Task: estimate the r2SCAN+rVV10 result for NiPdSnTi in F-43m.
Answer: formation energy -0.51 eV per atom

Q: What does PBEsol give for ScCu2Ag3 in Imm2?
A: The formation energy is -0.12 eV per atom.

Q: What does LDA give for TaV3Ga2C2 in P3m1 (remark: doubtful: it includes the strain energy of another functional's geometry)?
A: The formation energy is -0.57 eV per atom.

Q: What does PBEsol give for B4MnW in P2_1/m?
A: The formation energy is -0.33 eV per atom.

Q: What does vdW-DF2 give for BaHfAs2O8 in P-3 (remark: doubtful: it includes the strain energy of another functional's geometry)?
A: The formation energy is -2.17 eV per atom.

Task: estimate the MACE-MPA-0 (machine-learned potential) result for ordered RbO2I0.5Cl0.5 in C2/m.
Answer: formation energy -0.91 eV per atom

Task: estimate the PBEsol result for B5C3Hf8 in I4/mmm.
Answer: formation energy -0.64 eV per atom

Task: estimate the PBEsol result for PtRh8 in I4/mmm.
Answer: formation energy -0.01 eV per atom

Q: What does PBEsol give for GaNTi2 in R3m?
A: The formation energy is -1.32 eV per atom.

Q: What does PBEsol give for ZrAg2In in P4mm?
A: The formation energy is -0.13 eV per atom.

Q: What does PET-OMat-S (machine-learned potential) give for Si2WZr2 in P4/mbm?
A: The formation energy is -0.74 eV per atom.

Task: estimate the PBEsol result for beta-K2SO4-type Ba2O4Si.
Answer: formation energy -3.08 eV per atom
In the lab, it shows a formation enthalpy of -2287.8 kJ/mol (298 K).

Q: What does BEEF-vdW give for Ir3Sn2Ti2 in R3m (remark: doubtful: it includes the strain energy of another functional's geometry)?
A: The formation energy is -0.54 eV per atom.

Task: estimate the PBEsol result for ordered AgZnIn0.5Ga0.5S3 in P1 (remark: doubtful: it relaxed to a cell whose proportions differ from the given one's by over 8%).
Answer: formation energy -0.58 eV per atom

Task: estimate the BEEF-vdW result for CoNiPtSi3 in Pm.
Answer: formation energy -0.46 eV per atom

Q: What does r²SCAN give for BaInMgPt2 in I-4m2?
A: The formation energy is -0.83 eV per atom.